At the r²SCAN level, tetragonal Fe2Co(110) (I4/mmm, No. 139) (d_slab = 4.0 Å) shows a workfunction of 4.73 eV.
According to HSE06, the (11-20) surface of LaAuGe (P-6m2) (6.6 Å film) has a workfunction of 3.78 eV.
According to rev-vdW-DF2, a thin film exposing the (100) face of LaPdGe2Si (ca. 11 Å thick, in the ordered crystal's own setting, outermost La sites occupied by Y) has a workfunction of 4.22 eV.
At the HSE06 level, orthorhombic HfCoGe(100) (Pnma, No. 62) (d_slab = 12.8 Å) shows a workfunction of 4.75 eV.
According to HSE03, tetragonal Co2PtNi2(110) (I4/mmm, No. 139) (d_slab = 5.5 Å) (remark: doubtful: the run may have ended in a false, metastable or unconverged electronic or spin state) has a workfunction of 4.70 eV.
According to MS0, hexagonal Nb3Se4(0001) (P6_3/m, No. 176) (d_slab = 6.9 Å) has a workfunction of 4.47 eV.
At the r²SCAN level, tetragonal Y2NiAl4Si2(001) (I4/mmm, No. 139) (d_slab = 9.5 Å) shows a workfunction of 2.60 eV.
According to HSE06, rhombohedral RhNiSi4(11-20) (R-3m, No. 166) (d_slab = 5.8 Å) has a workfunction of 4.89 eV.
At the LDA level, tetragonal Hf3Si(100) (I4/mmm, No. 139) (d_slab = 6.2 Å) shows a workfunction of 3.65 eV.
According to r²SCAN, tetragonal Ti5Co4Cu(110) (P4/mmm, No. 123) (d_slab = 8.3 Å) (remark: doubtful) has a workfunction of 4.08 eV.
According to HSE06, a (100) film of ScNiC2 (about 8 Å thick, with Co for the outermost Ni) has a workfunction of 3.66 eV.
At the r²SCAN level, the (100) surface of CoNiSi4 (Pmmn) (3.8 Å film) shows a workfunction of 4.71 eV.
At the HSE06 level, tetragonal Zr2CrZn(110) (P4/mmm, No. 123) (d_slab = 9.2 Å) shows a workfunction of 4.05 eV.
At the WC level, the (0001) surface of TaAlSi (P3212) (13.5 Å film) shows a workfunction of 4.12 eV.
According to MS-B86bl, the (110) surface of AuNiSb (F-43m) (8.5 Å film) has a workfunction of 4.64 eV.
According to optPBE-vdW, a thin film exposing the (10-10) face of Ca3RhIn3Ge2 (ca. 13 Å thick, in the ordered crystal's own setting, outermost Ca sites occupied by Ba) has a workfunction of 2.57 eV.